Computed values

Q: What does r2SCAN+rVV10 give for ZnF6 (space group P-1)?
A: The effective hole mass parallel to a is 1.1 m₀.

Task: estimate the DFT-r2SCAN result for Na8ZrSi6O18 (space group R-3m).
Answer: effective mass of holes in the a–b plane 12 m₀ and hole mass parallel to the c-axis 18 m₀

Task: estimate the DFT-r2SCAN result for monoclinic Pd₂BaS₄ (space group P2₁/m, No. 11).
Answer: hole effective mass at 22° from the normal to the ab plane 1.2 m₀, hole eff. mass (b direction) 2.4 m₀ and hole effective mass at 22° from the a axis 3.3 m₀

Task: estimate the DFT-r2SCAN result for monoclinic VKOF₄ (space group P2₁/c, No. 14).
Answer: hole band mass in a direction inclined at 2° to [001] 6.2 m₀, hole eff. mass (b direction) 14 m₀ and effective mass of holes at 2° to the bc-plane normal 31 m₀

Task: estimate the r2SCAN+U result for rhombohedral Mn₄MgO₈ (space group R3̄m, No. 166).
Answer: effective mass of holes in the a–b plane 4.5 m₀ and hole mass parallel to the c-axis 1.5 m₀

Task: estimate the r2SCAN+U result for rhombohedral Fe₃CrSn₂P₆O₂₄ (space group R3, No. 146).
Answer: effective mass of holes in the a–b plane 17 m₀ and hole mass parallel to the c-axis 3.5 m₀

Q: What does DFT-r2SCAN give for monoclinic HoRbCs₂F₆ (space group P2₁/c, No. 14)?
A: The hole eff. mass (b direction) is 29 m₀, the hole band mass in a direction inclined at 19° to [001] is 32 m₀ and the effective mass of holes at 19° to the bc-plane normal is 44 m₀.

Task: estimate the r2SCAN+rVV10 result for monoclinic C₅H₆O₇U (space group P2₁, No. 4).
Answer: hole eff. mass (b direction) 10 m₀, hole effective mass at 16° from [101] 14 m₀ and effective hole mass m_h parallel to [101̄] 32 m₀

Q: What does r2SCAN+rVV10 give for monoclinic NpAcCs₂Se₄ (space group P2/m, No. 10)?
A: The hole eff. mass (b direction) is 0.31 m₀, the effective mass of holes at 3° to the bc-plane normal is 4.1 m₀ and the hole band mass in a direction inclined at 3° to [001] is 13 m₀.

Task: estimate the r2SCAN+rVV10 result for monoclinic NH₄NbO(C₂O₄)₂·4H₂O (space group P2₁/m, No. 11).
Answer: hole eff. mass (b direction) 3.7 m₀ and hole band mass in a direction inclined at 14° to [001] 16 m₀

Task: estimate the DFT-r2SCAN result for monoclinic Na₅SbO₅ (space group C2/c, No. 15).
Answer: effective mass of holes at 7° to the bc-plane normal 4.8 m₀ and hole band mass in a direction inclined at 7° to [001] 31 m₀

Task: estimate the r2SCAN+rVV10 result for orthorhombic Ba₂GeS₄ (space group Ama2, No. 40).
Answer: effective hole mass parallel to a 1.1 m₀, hole mass parallel to the c-axis 1.5 m₀ and hole eff. mass (b direction) 2.6 m₀

Task: estimate the r2SCAN+U result for monoclinic NaNi₂(SeO₄)₂(OH)·H₂O (space group Cm, No. 8).
Answer: hole effective mass at 7° from the a axis 14 m₀ and hole eff. mass (b direction) 16 m₀

Q: What does r2SCAN+rVV10 give for monoclinic SnSb₃As (space group Cc, No. 9)?
A: The hole eff. mass (b direction) is 0.32 m₀, the effective mass of holes at 7° to the bc-plane normal is 0.56 m₀ and the hole band mass in a direction inclined at 7° to [001] is 1.5 m₀.

Task: estimate the r2SCAN+rVV10 result for Ge3TeSe2 (space group P3m1).
Answer: effective mass of holes in the a–b plane 0.26 m₀ and hole mass parallel to the c-axis 1.0 m₀

Q: What does DFT-r2SCAN give for tetragonal strontium tin oxide?
A: The effective mass of holes in the a–b plane is 3.2 m₀ and the hole mass parallel to the c-axis is 1.3 m₀.

Task: estimate the DFT-r2SCAN result for NaBa3TaO6 (space group R-3c).
Answer: effective mass of holes in the a–b plane 6.1 m₀ and hole mass parallel to the c-axis 3.4 m₀

Task: estimate the DFT-r2SCAN result for triclinic copper(II) titanate (space group P1̄, No. 2).
Answer: hole effective mass at 14° from [111̄] 1.5 m₀, hole effective mass at 17° from [101] 2.2 m₀ and effective mass of holes at 15° to the ac-plane normal 13 m₀

Q: What does r2SCAN+rVV10 give for tetragonal plumbous oxide?
A: The effective mass of holes in the a–b plane is 3.2 m₀ and the hole mass parallel to the c-axis is 1.1 m₀.

Q: What does r2SCAN+rVV10 give for orthorhombic Pt₂NiRb₂S₄ (space group Fmmm, No. 69)?
A: The hole mass parallel to the c-axis is 1.3 m₀, the effective hole mass parallel to a is 1.8 m₀ and the hole eff. mass (b direction) is 3.1 m₀.

Task: estimate the DFT-r2SCAN result for monoclinic Fr₂SiB₄O₉ (space group C2, No. 5).
Answer: hole effective mass perpendicular to the bc plane 5.6 m₀

Q: What does r2SCAN+U give for triclinic BiCoO₅As (space group P1̄, No. 2)?
A: The hole effective mass at 13° from the b axis is 4.5 m₀, the hole effective mass at 30° from the a axis is 8.4 m₀ and the hole effective mass at 24° from the normal to the ab plane is 12 m₀.

Q: What does DFT-r2SCAN give for trigonal MgCaSrF₆ (space group P3̄1c, No. 163)?
A: The effective mass of holes in the a–b plane is 40 m₀ and the hole mass parallel to the c-axis is 8.4 m₀.

Q: What does DFT-r2SCAN give for orthorhombic MgTeO₄ (space group Pnc2, No. 30)?
A: The hole mass parallel to the c-axis is 1.3 m₀, the hole eff. mass (b direction) is 12 m₀ and the effective hole mass parallel to a is 21 m₀.